{"compound": "rhombohedral HfZrSnSe₆", "space_group": "R3", "method": "PET-MAD-S 1.6 (machine-learned potential)", "remark": "doubtful: it includes the strain energy of another functional's geometry", "energy relative to the composition-weighted average of HfSn₂Se₆ and HfZr₂Se₆ in their R3̄ forms [meV atom⁻¹]": 13.69}